B2GP-PLYP-D3(BJ)//ωB97X-D3(BJ) predicts that the gas-phase dissociation Ta(NtBu)(NMe2) → Ta(NtBu) + NMe2 (remark: not checked against measurements) has a bond dissociation energy (BDE) at 0 K of 3.85 eV.
B2GP-PLYP-D3(BJ)//ωB97X-D3(BJ) gives SF₃Cl → SF₂Cl + F (gas phase) (remark: not checked against measurements) a bond dissociation energy (BDE) at 0 K of 3.62 eV.
r2SCAN-D4//ωB97X-D3(BJ) gives the dissociation of gaseous TiF into Ti and F atoms (remark: not checked against measurements; a ground state's spin is unsure) a bond dissociation energy (BDE) at 0 K of 6.57 eV.
r2SCAN-D4//ωB97X-D3(BJ) predicts that the gas-phase dissociation ZrCl3(Me-amd) → ZrCl2(Me-amd) + Cl (Me-amd: N,N'-dimethylacetamidinato) (remark: not checked against measurements) has a bond dissociation energy (BDE) at 0 K of 4.79 eV.